DFT results

## the reaction Al(C2H5)2(Cp)* → Al(C2H5)2* + (Cp)* on Al/Sc-terminated Al3Sc(111)
harmonic transition-state theory on optB88-vdW//rev-vdW-DF2 results
remark: the same calculation in rev-vdW-DF2 missed its lab check on barriers
log10 of the forward rate constant in s⁻¹ (200 °C): 12.4
log10 of the forward rate constant in s⁻¹ (300 °C): 12.6
log10 of the forward rate constant in s⁻¹ (400 °C): 12.8
log10 of the backward rate constant in s⁻¹ (300 °C, per site at unit coverages): 2.6
log10 of the reaction probability per collision from the gas (300 °C): 0.0

## gas-phase ligand-exchange reaction AlF3 + TiCl4 → AlClF2 + TiCl3F
collision-limit rate theory on CCSD(T)//ωB97X-D3(BJ) results
remark: not checked against measurements; no saddle was found, and the real rate may be far lower
log10 of an upper bound on the rate constant in cm³ molecule⁻¹ s⁻¹ (100 °C, high-pressure limit): -10.0
log10 of an upper bound on the rate constant in cm³ molecule⁻¹ s⁻¹ (200 °C, high-pressure limit): -9.8
log10 of an upper bound on the rate constant in cm³ molecule⁻¹ s⁻¹ (300 °C, high-pressure limit): -9.7
log10 of an upper bound on the rate constant in cm³ molecule⁻¹ s⁻¹ (400 °C, high-pressure limit): -9.6

## dissociation of gas-phase CHF2CF2CHF2⁺ into CHF2CF2CHF⁺ and F, parent molecule: 1,1,2,2,3,3-hexafluoropropane
ωB97M-V//ωB97X-D3(BJ) results
remark: not checked against measurements
dissociation energy at 0 K: 2.67 eV

## low-density amorphous structure of InGaZnO4 at 4.75 grams per cubic centimetre, In atom (bonded to 5 O; to 6 O without the defect; 2.56 Å from the defect) at an O vacancy (charge +2; the missing O was bonded to 3 In and 1 Ga; nearest metals In at 2.4 Å, In at 2.6 Å, Ga at 2.7 Å, In at 3.0 Å and Zn at 3.6 Å)
HSE06 on r2SCAN geometries results
remark: such values missed their lab check, which had only other elements; a learned potential made the glass; the structure isn't a minimum in HSE06; includes a lasting rearrangement of the glass
quadrupole coupling C_Q of ¹¹⁵In: 140 MHz

## Cl + V system (two neutral atoms in free space), zero of energy at infinitely separated atoms, lowest electronic state obtained
scalar-relativistic ωB97M-V results
remark: not checked against measurements
interaction energy (1.1 Å apart): 46.12 eV
interaction energy (1.2 Å apart): 29.38 eV
interaction energy (1.3 Å apart): 18.10 eV
interaction energy (1.4 Å apart): 10.46 eV
interaction energy (1.5 Å apart): 5.246 eV
interaction energy (1.6 Å apart): 1.737 eV

## MoCl3 adsorbed on the Si-terminated Mo3Si(110) surface
rev-vdW-DF2 results
shortest bond from adsorbate Mo to surface Si: 2.44 Å
shortest bond from adsorbate Mo to surface Mo: 2.64 Å
shortest bond from adsorbate Cl to surface Mo: 2.54 Å
shortest bond from adsorbate Cl to surface Si: 2.56 Å
longest Mo-Cl bond length within the adsorbate: 2.50 Å

## the transition state in the aqueous oxidation of the Si-Si bond of SiH(SiH3)2-SiH3 (a cluster model of silicon) by peracetic acid with HF, 3 further explicit waters, etchant at 1 mol/L, its parts already together, one-step oxidation; at this point: 2 Si-O bonds form, Si-Si breaks, O-O breaks and 2 H transfers
B3LYP-D4/C-PCM results
Si-Si distance (bond to the leaving group): 2.444 Å
magnitude of the imaginary frequency: 513 cm-1
Si-O distance (forming bond): 2.636 Å
angle between the forming bond and the bond to the leaving group: 43 degrees

## densified vitreous SiO2, one CO molecule, diffusion bottleneck of a single cell, in an Si9O9 ring, centered 2.12 Å from the closest atom of the guest-free glass, closest contact d(C–O) = 2.38 Å
rev-vdW-DF2 on r2SCAN+rVV10 geometries results
remark: not checked against measurements; the glass is a bond-switching model
barrier to permeation (highest point of the easiest path through the glass, relative to the free gas): 1.98 eV
barrier to diffusion (highest point of the easiest path through the glass, relative to the lowest site): 1.91 eV

## bilayer of α-In2Se3 (fourfold side down) on α-In2Se3 (fourfold side up) in AcBbA AbBcA stacking, ε_biaxial = -4%, registry given bottom first, anions in caps
optB86b-vdW results
remark: not checked against measurements; a layer's own planes slip at some shifts, so it may keep its form only by symmetry; sensitive to the choice of valence shells
energy relative to AcBbA BcCaB stacking: 80.05 meV per unit cell
interlayer spacing between the facing atomic planes: 3.770 Å

## amorphous ternary oxide containing indium and gallium in a mole ratio of 3 to 1, O atom (bonded to 1 In and 2 Ga; 2.83 Å from the defect) at an O vacancy holding one H (charge +1; as H on metal; the missing O was bonded to 2 In and 2 Ga; nearest metals Ga at 2.0 Å, In at 2.1 Å, Ga at 2.3 Å, In at 2.7 Å and Ga at 3.3 Å)
LAK on r2SCAN geometries results
remark: such values missed their lab check; a learned potential made the glass
quadrupole coupling C_Q of ¹⁷O: 4.50 MHz

## ion-pair process e⁻ + MoH(CO)5 → [MoH(CO)4]⁻ + [CO]⁺ + e⁻ (gas phase)
ωB97M-V//ωB97X-D3(BJ) results
remark: not checked against measurements; far from the other functionals
thermochemical threshold energy at 0 K: 12.87 eV

## formation of [YCl(H2O)7]²⁺ from [Y(H2O)8]³⁺ and Cl⁻ in aqueous solution with release of H2O
r2SCAN-D4/SMD//B3LYP-D4 with 12 explicit outer waters results
remark: the same calculation in ωB97M-V/SMD missed its lab check; the method's mean absolute error on like measurements is 1.9 log units; a species may have a lower form
log10 of the binding constant at 25 °C: -1.2

## α-Al2O3 [R-3c], Sb on Al's site, net spin 1 μB at charge -1 and 0 μB at charge -2
HSE06 results
transition level above valence band (-1/-2): 6.94 eV
transition level below conduction band (-1/-2): 1.18 eV

## the reaction Al(CH3CH(CH2)CH3)2(CH2CHCH2)* → Al(CH3CH(CH2)CH3)(CH2CHCH2)* + CH3CH(CH2)CH3* on Al/Co-terminated CoAl(110)
harmonic transition-state theory on r2SCAN+rVV10//rev-vdW-DF2 results
remark: the same calculation in rev-vdW-DF2 missed its lab check on barriers; the slab's lower magnetic state isn't used
log10 of the backward rate constant in s⁻¹ (300 °C, per site at unit coverages): 5.3
log10 of the reaction probability per collision from the gas (300 °C): 0.0

## CNH2 adspecies on the Si termination of tetragonal MoSi2(112)
r2SCAN+rVV10//rev-vdW-DF2 results
remark: the same calculation in rev-vdW-DF2 missed its lab check
formation energy (against CH4(g), NH3(g) and H2(g)): 1.73 eV

## Cl substituting for Ni at the (011) twin boundary in MnP-type NiSi, 3.01 solute atoms per nm²
PBEsol + Landauer transport results
remark: the same calculation in r2SCAN missed its lab check on pure metals' clean boundaries; may not be converged
specific resistance added to the clean boundary's: 0.69 fΩ m²
specific resistance: 2.47 fΩ m²
mean electron reflection probability: 58.5 %
Landauer conductance per area: 0.2369 ×10¹⁵ S/m²

## HCOO adsorbed on Rh(111), supercell area of 1.01 nm²
r2SCAN+rVV10//rev-vdW-DF2 results
remark: the slab's lower magnetic state isn't used
mean formation energy per adsorbate (8.9 per nm², against H2O(g), CH4(g) and H2(g)): 1.53 eV
mean formation energy per adsorbate (9.9 per nm², against H2O(g), CH4(g) and H2(g)): 1.87 eV

## freestanding (100)-oriented Hf0.5Zr0.5O2 thin film 6 cation layers thick, cut from the ferroelectric orthorhombic Pca2_1 phase, polar c axis, alternating Hf/Zr planes, 1 × (O → 2 Cl) per 26 Å² surface cell on each side
r2SCAN+rVV10 results
remark: not checked against measurements
mean bond length of O bound to 3 cations (at the polarization's positive face): 2.09 Å
mean Bader charge of O bound to 3 cations (at the polarization's positive face): -1.32 e

## amorphous 3:1:1 indium-gallium-zinc oxide, In atom (bonded to 5 O and 1 H; to 6 O without the defect; 1.94 Å from the defect) at interstitial H (charge -1; as H on metal; nearest metals Zn at 1.7 Å, In at 1.9 Å, In at 3.0 Å, In at 3.3 Å and Ga at 3.4 Å)
HSE06 on r2SCAN geometries results
remark: such values missed their lab check, which had only other elements; a learned potential made the glass; usually not the lowest form at this charge; the sign means little, as η is near 1
quadrupole coupling C_Q of ¹¹⁵In: 205 MHz

## Si–O bond cleavage by aqueous HF2⁻ in the low-k organosilicate cluster model Si(CH3)2(OH)-OSiH3, 3 additional explicit water molecules, 1 M etchant, associative mechanism
PBE0-D3(BJ)/SMD//B3LYP-D4 results
remark: this method missed its lab check
Gibbs energy barrier at 25 °C (largest rise from the reactants or any minimum reached first): 74.8 kJ/mol
log10 of the Eyring rate per bond in s⁻¹ (25 °C, 1 mol/L of etchant): -0.3

## wurtzite-phase Al0.83Sc0.17N in which 4.17% vacancies on the cation sublattice are compensated by 4.17% vacancies on the nitrogen sublattice, σ = 0, single SQS configuration, Al38Sc8N46
PBEsol results
remark: the same calculation in r2SCAN+rVV10 missed its lab check
electromechanical coupling kt²: 18.7 %

## gaseous Sc(OMe), name: methoxoscandium
r2SCAN-D4//ωB97X-D3(BJ) results
electronic energy of the triplet relative to the singlet: 0.13 eV

## a-Si3N4 surface bearing 4.3 NH2 groups and 4.3 NH groups per nm², bis(acetylacetonato)dioxomolybdenum adsorbed on a full inhibitor layer of acetylacetone (enol) (bound by Hacac + NH2* → C5H7O2* + NH3; 3.4 per nm²), less one molecule per cell,, surface cell area 1.16 nm²
transition-state theory on r2SCAN+rVV10 results
remark: not checked against measurements; crowded by its periodic images; one patch of a glass that a learned potential made; the slab has a lower form; with estimated vibrations
Arrhenius activation energy of molecular desorption (250 °C): 1.01 eV
log10 of the prefactor of molecular desorption in s⁻¹ (250 °C): 18.6
log10 of the rate constant of molecular desorption in s⁻¹ (150 °C): 6.5
log10 of the rate constant of molecular desorption in s⁻¹ (250 °C): 8.8
log10 of the rate constant of molecular desorption in s⁻¹ (350 °C): 10.4

## interstitial Ru in amorphous LaAlO3, total cell charge +3, mean over cells of the lowest-energy site
r2SCAN results
remark: this method missed its lab check; a learned potential made the glass
distance from Ru to its nearest atom: 1.94 Å